Simulation summary

formula	symmetry	method	surface energy [J/m2]
(101) Ag1 Cu1 Sn1 Te4 Zn1 surface	#82	r2SCAN+rVV10	0.49
(010) Fe3 Mn5 surface	#65	r²SCAN	2.21